Within DFT (r2SCAN), Pb3GeO8 [P2] is found to have a ΔE_f of -1.16 eV/atom. IrRuSrO6 [P312, #149] was studied in hybrid DFT (HSE06) (remark: doubtful), where its computed band gap equals 1.50 eV.